| Compound | Theory | Remark | Energy of the segregated solute minus that at its most stable site in bulk W [eV] |
|---|---|---|---|
| B diffusion along the bcc W Σ3[1-10](112) STGB | DFT-PBEsol | the same calculation in r2SCAN missed its lab check | -1.64 |